r2SCAN run on cubic OsSr₂H₆ (No. 225) finished: vibrational free energy (50 K) = 141 meV/atom, vibrational free energy (100 K) = 139 meV/atom, vibrational free energy (200 K) = 131 meV/atom, vibrational free energy (298 K) = 118 meV/atom, vibrational free energy (600 K) = 52 meV/atom, vibrational free energy (1000 K) = -78 meV/atom
r²SCAN+rVV10 run on tetragonal Ga₂AuAgTe₄ (No. 82) finished: vibrational free energy (50 K) = 19 meV/atom, vibrational free energy (100 K) = 11 meV/atom, vibrational free energy (200 K) = -19 meV/atom, vibrational free energy (298 K) = -61 meV/atom, vibrational free energy (600 K) = -233 meV/atom, vibrational free energy (1000 K) = -522 meV/atom
r2SCAN run on trigonal GaCo₃Mn₂ (No. 164) finished: vibrational free energy (50 K) = 41 meV/atom, vibrational free energy (100 K) = 39 meV/atom, vibrational free energy (200 K) = 27 meV/atom, vibrational free energy (298 K) = 5 meV/atom, vibrational free energy (600 K) = -105 meV/atom, vibrational free energy (1000 K) = -309 meV/atom
r2SCAN run on LiGe2N3 (Cmc21) finished: vibrational free energy (50 K) = 85 meV/atom, vibrational free energy (100 K) = 85 meV/atom, vibrational free energy (200 K) = 79 meV/atom, vibrational free energy (298 K) = 68 meV/atom, vibrational free energy (600 K) = 1 meV/atom, vibrational free energy (1000 K) = -141 meV/atom
r2SCAN run on gallogermanate bromide sodalite (Ga₃Na₄Ge₃O₁₂Br) finished: vibrational free energy (50 K) = 66 meV/atom, vibrational free energy (100 K) = 63 meV/atom, vibrational free energy (200 K) = 52 meV/atom, vibrational free energy (298 K) = 32 meV/atom, vibrational free energy (600 K) = -64 meV/atom, vibrational free energy (1000 K) = -246 meV/atom
r2SCAN run on hexagonal AlFeLa₃S₇ (No. 173) finished: vibrational free energy (50 K) = 36 meV/atom, vibrational free energy (100 K) = 33 meV/atom, vibrational free energy (200 K) = 15 meV/atom, vibrational free energy (298 K) = -12 meV/atom, vibrational free energy (600 K) = -139 meV/atom, vibrational free energy (1000 K) = -366 meV/atom
r²SCAN+rVV10 run on cubic MgEr₂Se₄ (No. 227) finished: vibrational free energy (50 K) = 26 meV/atom, vibrational free energy (100 K) = 21 meV/atom, vibrational free energy (200 K) = -2 meV/atom, vibrational free energy (298 K) = -37 meV/atom, vibrational free energy (600 K) = -185 meV/atom, vibrational free energy (1000 K) = -441 meV/atom
r2SCAN run on monoclinic Bi₂Se₃O₁₀ (No. 15) finished: vibrational free energy (50 K) = 63 meV/atom, vibrational free energy (100 K) = 60 meV/atom, vibrational free energy (200 K) = 46 meV/atom, vibrational free energy (298 K) = 24 meV/atom, vibrational free energy (600 K) = -79 meV/atom, vibrational free energy (1000 K) = -272 meV/atom